Computed values

* Ge-Ge bond of the germanium cluster model GeH2(GeH3)-GeH3 undergoing oxidation by H2O2 plus F⁻ in aqueous solution, 3 extra waters included explicitly, relative to the preassociated etchant at 1 M, single-step oxidation path: LC-ωPBE-D3(BJ)/SMD//B3LYP-D4 (remark: this method missed its lab check) ΔG‡ (separated-reactant reference), 2 Ge-O bonds form while Ge-Ge and O-O break and H transfers, 25 °C 191.7 kJ/mol
* the reaction Si3H8* → SiH3SiH2SiH2* + H* on Si-terminated tetragonal WSi2(112) precovered with 8.0 Cl per nm², 1.24 nm² cell: harmonic transition-state theory on optB88-vdW//rev-vdW-DF2 (remark: the same calculation in rev-vdW-DF2 missed its lab check on clean surfaces' barriers; the surface itself rearranges; the layer rearranges into a lower form than its reference; the layer has a lower arrangement that the search missed; counts from the reactant's rearranged layer; the top may be too high, as its layer is in a higher form than the reactant's; may include a further rebuilding of the surface) 200 °C forward rate constant, log10(k/s⁻¹) 0.7, 300 °C forward rate constant, log10(k/s⁻¹) 2.4, 400 °C forward rate constant, log10(k/s⁻¹) 3.6
* dissociation of adsorbed SiHCl3 into adsorbed SiCl3 and H on the I-covered, Si-terminated Mo3Si(110) surface (5.9 I nm⁻²), slab cell with a surface area of 1.35 nm²: harmonic transition-state theory on r2SCAN+rVV10//rev-vdW-DF2 (remark: the same calculation in rev-vdW-DF2 missed its lab check on clean surfaces' barriers; the barrier may be too high, as the path starts above the reactants' lowest state; the layer rearranges into a higher form than its reference, and a lower one may exist; may be too fast, as any rise to the separated fragments isn't counted) 200 °C forward rate constant, log10(k/s⁻¹) -6.9, 300 °C forward rate constant, log10(k/s⁻¹) -3.6, 400 °C forward rate constant, log10(k/s⁻¹) -1.4, common logarithm of the reaction probability per surface collision from the gas phase at 300 °C, layer blocking not included -17.1
* Si(110) with one F on each top Si atom, etch step F(g) → F (on its neighbour Si), with the surface's Si-Si parted (the first reaction of F• near the Si-Si chain bond of (*Si)(*SiF)2SiF), 1.25 nm² slab cell: HSE06-D3(BJ)//r2SCAN+rVV10 (remark: not checked against measurements) energy of reaction, separated reactants to product -3.32 eV
* Ru diffusion within the Σ5 symmetric tilt grain boundary with (310) boundary plane and [001] tilt axis in fcc Ir: r2SCAN (remark: this method missed its lab check) diffusion activation energy along [001], including any defect formation 2.39 eV, diffusion activation energy along [1-30], including any defect formation 2.37 eV
* ferroelectric LiTaO3 [R3c], interstitial Fe: r2SCAN (remark: the guest may have taken a host atom's site) iron Bader net charge at a total defect charge of +5 1.98 e, iron Bader net charge at a total defect charge of +3 1.87 e, iron Bader net charge at a total defect charge of +2 1.49 e, iron Bader net charge at a total defect charge of +1 1.20 e
* niobium disilicide (NbSi2) [P6_222, hexagonal], vacancy-assisted nickel migration, substitutional on the Nb site, paired with V_Nb: r2SCAN (remark: not checked against measurements) vacancy–solute binding energy, positive for attraction 0.21 eV
* ordered AlSb0.5As0.5 [P-4m2, tetragonal], silver interstitial defect (Ag_i), chemically ordered alloy: r2SCAN+rVV10 with HSE06 band edges (remark: a lower state may be missing) maximum stable charge state, q_max 1 e, lowest stable defect charge state 0.00 e
* amorphous SiO2 surface model (OH coverage = 4.1 nm⁻²), band of the Si-O stretch of O bonded to Mo and Si (mixed with the symmetric Mo-O stretch of O bonded to Mo and Si; one mode per cell) at the reacting site after the step O-H* + O-MoCl4* → (O)2MoCl3* + HCl (earlier: MoCl5 binds at O-H and loses Cl as HCl), 1.5 nm² per periodic cell: r2SCAN+rVV10 (remark: one small patch, and a learned potential made the glass; the product may have lower forms) portion of the band attributable to the stated motion 47 %
* InGaZnO4 (R3m) with Ce on 11.1% of the In sites (1.4×10²¹ cm⁻³), crystal with Ga and Zn in separate layers, periodic array of neutral dopants, at the undoped r2SCAN lattice, no spin-orbit coupling: TASK on r2SCAN geometries (remark: not checked against measurements; dopant states pin the Fermi level, so the carrier count is an estimate) Ce character of the CBM 0.4 %, energy of the minority-spin conduction band edge relative to the majority-spin edge 0.006 eV
* germanium (Ge), substitutional cadmium atom (CdGe), lowest-energy configuration for each charge state: HSE06 ΔE^f (q = -1, E_F = E_v, hydrostatic, ΔV/V_0 = -1.5%) 79 meV, ΔE^f (q = -1, E_F = E_v, hydrostatic, ΔV/V_0 = +1.5%) -79 meV, change in defect formation energy at -2% biaxial strain in the (001) plane, most favorable orientation, charge state -1, Fermi level at the VBM -42 meV, change in defect formation energy at +2% biaxial strain in the (001) plane, most favorable orientation, charge state -1, Fermi level at the VBM -397 meV, change in defect formation energy at -1% strain under uniaxial stress along [110] for charge state -1, most favorable orientation, Fermi level at the VBM -83 meV, change in defect formation energy at +1% strain under uniaxial stress along [110] for charge state -1, most favorable orientation, Fermi level at the VBM -102 meV
* layered hexagonal (held flat) AlN with Sr on 12.5% of the cation sites and Ge on 12.5% of the cation sites, stress-free, one quasi-random Al36Sr6Ge6N48 cell: r2SCAN (remark: not checked against measurements) energy referenced to the wurtzite polymorph 350.5 meV per formula unit
* bare (110) surface of NiAl, ordered monolayer of the thiol C12H23F3S (R-SH → RS* + ½ H2, R = 12,12,12-trifluorododecyl), molecular coverage 2.89 nm⁻², 1 per periodic cell: BEEF-vdW on rev-vdW-DF2 geometries (remark: not checked against measurements) reaction energy per molecule relative to the uncoated surface and gas-phase molecules (negative = favorable) -1.63 eV, surface work function prior to functionalisation 4.91 eV
* hydroxylated m-HfO2(-111) with 2.3 terminal and 2.3 bridging OH groups per nm², band of the antisymmetric Mo-Cl stretch of Cl bonded to Hf and Mo (one mode per cell) at the reacting site after the step O-H* + MoOCl4 → O-MoOCl3* + HCl, 1.3 nm² per periodic cell: PBEsol (remark: such values missed their lab check in r2SCAN+rVV10; other bonds also changed, which the equation doesn't show; the product may have lower forms; less sure, as it couples to atoms that were held) ν̃_harm 349 cm-1
* monoclinic zirconium(IV) oxide, germanium–magnesium defect pair (GeZr–MgZr), charge -1, spin 1/2, about C1 symmetry, nucleus: O with 1 Ge at 1.85 Å and 1 Zr at 2.16 Å, with the most spin: r2SCAN on HSE06 geometries (remark: this charge is never the stable one) quadrupolar coupling constant χ of oxygen-17 8.69 MHz, Voronoi atomic spin population ρ 0.562 electrons
* capacitor at V = 0 (film: wurtzite ZnO (0001), both electrodes: VN (111) with V termination), film with 8 cation planes, rocksalt VN coherently strained to it, no domain walls: PBEsol on r2SCAN+rVV10 geometries (remark: not checked against measurements; an electrode reconstructed; an interface reacted; carriers spilled into the film in r2SCAN+rVV10, so barriers and fields reflect a pinned band edge, not the interface) out-of-plane internal field E_int in the film (positive if parallel to the polarization) 5.3 MV/cm
* hydrolysis of Si-O in the Si(OH)2-O linkage of the Si(OH)2O(SiH2O) ring (cluster model of strained SiO2) by water with NH3 assisting, in aqueous solution, associative pathway, 3 additional explicit waters, etchant concentration 1 mol/L: LC-ωPBE-D3(BJ)/SMD//B3LYP-D4 (remark: this method missed its lab check) effective activation Gibbs energy at 25 °C (maximum rise above the lowest preceding minimum, reactants included) 26.2 kJ/mol, log10 of the reaction rate per bond in 1/s from the Eyring equation at 25 °C with 1 M etchant 8.2
* the reaction NiCp(NO)* → Ni(NO)* + (Cp)* on Si-terminated NiSi2(111) precovered with 5.2 I per nm², 1.15 nm² cell: harmonic transition-state theory on RPBE//rev-vdW-DF2 (remark: an adsorbed state may be short-lived; may be too fast, as any rise to the separated fragments isn't counted; the reactant is unbound in this method, so this means little) 200 °C forward rate constant, log10(k/s⁻¹) 5.7, 300 °C forward rate constant, log10(k/s⁻¹) 7.0, 400 °C forward rate constant, log10(k/s⁻¹) 7.9
* H-terminated Si0.5Ge0.5(100)-(2×1) with one H per dimer atom, etch step (*Si)GeF3 + HF(g) → *SiH + GeF4(g) (HF breaking the last Ge-Si back bond; once the site has reacted with 2 HF), initial d(Ge-F) = 1.73, 1.75, 1.75 Å and d(Ge-Si) = 2.39 Å at the reacting Ge, 2.39 Å bond broken, cell area 1.22 nm²: RPBE//r2SCAN+rVV10 (remark: r2SCAN+rVV10 missed its lab check on barriers; one random arrangement of the alloy) barrier height ΔE‡ above the adsorbed pre-reaction complex 2.17 eV, ΔE_TS vs. isolated reactants 2.03 eV
* gallium mononitride (GaN), fluorine–manganese defect pair (FN–MnGa), lowest-energy configuration for each charge state: r2SCAN (remark: not checked against measurements) trace of the relaxation volume tensor for q = +2, E_F at the VBM 7.6 Å³, relaxation volume in charge state +2 with the Fermi level at the conduction band minimum 19.0 Å³, sensitivity of the defect formation energy to biaxial tensile strain in the (001) plane, charge state +2, electron chemical potential at the VBM -272 meV/%, minimum ∂E_form/∂ε over orientations, uniaxial tension along [100] with lateral relaxation, charge state +2, Fermi level at E_v -111 meV/%, formation energy change per unit tensile strain under [100] uniaxial stress, highest value over orientations, q = +2, E_F at the valence band maximum -82 meV/%
* aqueous-phase [Hf(C6H5O3)(OH)3(H2O)], distorted octahedral, singlet, ligand bound by 1 carbonyl O and 1 phenolic O; ligand, in any protonation state: maltolate: ωB97M-V/SMD//B3LYP-D4 with no outer waters energy of the highest occupied molecular orbital -8.614 eV, LUMO energy (may be a diffuse state) 0.379 eV, solvation energy from a continuum solvent model -149.4 kJ/mol, total dipole moment 14.77 D
* zinc telluride (ZnTe), iridium replacing zinc (IrZn): r2SCAN+rVV10 (remark: this charge state isn't settled) shortest Ir–Te bond length, q = +1 2.57 Å, Ir dopant offset from the lattice site at q = +1 0.24 Å, shortest Ir–Te bond length, q = 0 2.63 Å, Ir dopant offset from the lattice site at q = 0 0.05 Å
* a-In–Ga–Zn–O with cation ratio In:Ga:Zn = 3:1:2, Ga atom (neighbours O at 1.83, 1.87, 2.00 and 2.11 Å; H at 1.71 Å; nearest metal In at 2.87 Å; 1.71 Å from the defect) at an O vacancy holding one H (charge +1; as H on metal; the missing O was bonded to 3 In and 1 Ga; nearest metals Ga at 1.9 Å, In at 2.2 Å, In at 2.3 Å, In at 2.7 Å and Zn at 3.0 Å): HSE06 on r2SCAN geometries (remark: such values missed their lab check; a learned potential made the glass) nuclear quadrupole coupling constant C_Q of ⁷¹Ga -21.3 MHz, quadrupolar asymmetry parameter η_Q 0.64
* amorphous In-Zn oxide (In:Zn = 2:1), O atom (neighbours Zn at 1.96 Å (which has 4 O), In at 2.10 Å (6 O), In at 2.22 Å (5 O); 2.36 Å from the defect) at an O vacancy with one H 4.4 Å away (charge -1; as H on metal; the missing O was bonded to 2 In and 2 Zn; the metals nearest to the vacant site are In at 1.8 Å, In at 2.0 Å, Zn at 2.2 Å, Zn at 3.2 Å and In at 3.5 Å): LAK on r2SCAN geometries (remark: such values missed their lab check; a learned potential made the glass; the structure isn't a minimum in HSE06; it may ionize in a larger cell; metals trap two of the electrons, and in HSE06 such forms are almost never as stable as charge +1) electric quadrupole coupling constant C_Q of the O-17 nucleus 4.52 MHz, quadrupolar asymmetry parameter η_Q 0.49
* polar Pca2_1 Hf0.5Zr0.5O2(001) slab between the (110) faces of two tungsten electrodes shorted together, 8-cation-plane ordered alloy film, ε_biaxial = -2%, W (bcc) strained to match, abrupt contacts, single-domain state, P vs. cubic fluorite: PBEsol on r2SCAN+rVV10 geometries (remark: the same calculation in r2SCAN+rVV10 missed its lab check; includes any change in the interface's bonding) ferroelectric modulation of the electron barrier height (polarisation away from minus towards the electrode) -0.36 eV
* bare anatase TiO2(101), reaction Ti(NMe2)3* → Ti(NMe2)2* + NMe2* (further dissociation; following Ti(NMe2)4 → Ti(NMe2)3* + NMe2*; the grafted Ti is bonded to three O of the surface), A_cell = 1.16 nm²: r2SCAN+rVV10 surface-normal dipole change per cell (outward positive), from the surface before the step to the adsorbed products 0.00 e Å
* gas-phase protolysis Co(tmeda)Cl2 + HN(CH3)2 → Co(N(CH3)2)(tmeda)Cl + HCl, tmeda: tetramethylethylenediamine: collision-limit rate theory on PBE0-D3(BJ)//ωB97X-D3(BJ) (remark: the same calculation in ωB97M-V missed its lab check on rates; no saddle was found, and the real rate may be far lower) upper bound on log10(k_∞/cm³ molecule⁻¹ s⁻¹) at 100 °C -29.2, upper bound on log10(k_∞/cm³ molecule⁻¹ s⁻¹) at 200 °C -25.3, upper bound on log10(k_∞/cm³ molecule⁻¹ s⁻¹) at 300 °C -22.7, upper bound on log10(k_∞/cm³ molecule⁻¹ s⁻¹) at 400 °C -20.8
* non-crystalline Ga-Zn oxide of metal composition Ga:Zn = 1:1, Ga atom (bonded to 4 O; 3.37 Å from the defect) at interstitial H (charge -1; as a hydroxyl; nearest metals Ga at 2.3 Å, Zn at 2.4 Å, Zn at 2.6 Å, Zn at 2.7 Å and Zn at 2.9 Å): LAK on r2SCAN geometries (remark: such values missed their lab check; a learned potential made the glass; metals trap two of the electrons; the sign means little, as η is near 1) nuclear quadrupole coupling constant C_Q of ⁷¹Ga 8.4 MHz
* interstitial H near the interface of HfO2 on Ge(001), 0.2 Å into the Ge from interface 1, the upper (001) face of Ge against HfO2, bonded to 1 O at charge +1, bonded to 1 O at charge -1: TASK (remark: one site in one model; one charge is only metastable; includes a wider rearrangement of the stack; its rebonding leaves an atom further out short of a bond; the same calculation in HSE06 missed its lab check) defect level (+1/0) above E_V of germanium 2.79 eV
* copper solute at the Σ3[1-10](111) symmetrical tilt grain boundary in body-centered cubic tungsten, W substitutional site, 2.9 Å off the boundary plane, 1 solute/0.70 nm²: r2SCAN (remark: this method missed its lab check) energy of the segregated solute minus that of the solute on a substitutional site in bulk W 0.23 eV
* the third transition state in the aqueous cleavage of the Si-N bond of SiF3-NHSiF3 (a cluster model of silicon nitride) by HF with H3O⁺, 3 further explicit waters, etchant at 1 mol/L, its parts already together, associative path; at this point: Si-N breaks: ωB97M-V/SMD//B3LYP-D4 Si–N(leaving group) Wiberg bond index 0.15, intrinsic atomic orbital (IAO) charge on the Si center 2.14 e, leaving-nitrogen IAO charge -1.04 e
* the reaction Al(Cp)* → Al* + (Cp)* on Al/Cu-terminated η2-CuAl(001) (axes b < c < a): harmonic transition-state theory on rev-vdW-DF2 (remark: this method missed its lab check on barriers; only an estimate, as no saddle converged) 200 °C forward rate constant, log10(k/s⁻¹) 11.4, 300 °C forward rate constant, log10(k/s⁻¹) 11.4, 400 °C forward rate constant, log10(k/s⁻¹) 11.5, common logarithm of the rate constant of the back reaction in s⁻¹ per site, at 300 °C and unit coverages 7.9, log10 of the reactive sticking coefficient at 300 °C 0.0